Simulation summary

Q: What does HSE06 + transition-state theory with r²SCAN prefactors give for H interstitial in amorphous In-Si-Zn-O (In:Si:Zn = 3:1:2) (145-atom sample no. 5) (remark: a learned potential made the glass; the activation energy is too high, to judge by measurements on In-Ga-Zn oxides)?
A: The Arrhenius activation energy of the defect diffusivity (q = +1, 100–400 °C) is 1.17 eV and the log10 of the Arrhenius prefactor of the diffusivity in cm²/s for charge +1 between 100 and 400 °C is -1.4.